DFT results

With DFT-LDA, we obtain for ZnCdHg8S4Se6 in C222 (remark: doubtful: it includes the strain energy of another functional's geometry) an energy of mixing from CdHg4S2Se3 and ZnHg4S2Se3 in the I-4m2 structure of -3.367 meV/atom.